interstitial O near the interface of Al2O3 on Al0.25Ga0.75N(0001) (5.4 Å into the Al0.25Ga0.75N from interface 2, the N face, (000-1), of Al0.25Ga0.75N against Al2O3, bonded to 2 Al + 2 Ga at charge +2, bonded to 2 Al + 1 N at charge 0) was studied in r2SCAN (remark: one site in one model; includes a wider rearrangement of the stack; the defect moves or rebonds away from this site; the same calculation in HSE06 missed its lab check), where its effective correlation energy U (charge +1) equals -0.21 eV. Within HSE06, interstitial O near the interface of HfO2/SiO2 on Si(110) (1.1 Å into the amorphous HfO2 from interface 3, the second interface of SiO2 with HfO2, bonded to 3 Hf + 1 O at charge 0, bonded to 2 Hf at charge -2) (remark: one site in one model; one charge is only metastable; its depth differs with its charge; this method missed its lab check) is found to have a transition level above valence band of Si (0/-2) of -0.58 eV, a transition level below conduction band of Si (0/-2) of 1.70 eV, a transition level above valence band of amorphous HfO2 (0/-2) of 2.04 eV, a transition level below conduction band of amorphous HfO2 (0/-2) of 3.51 eV, a transition level above valence band of amorphous SiO2 (0/-2) of 2.66 eV and a transition level below conduction band of amorphous SiO2 (0/-2) of 4.81 eV.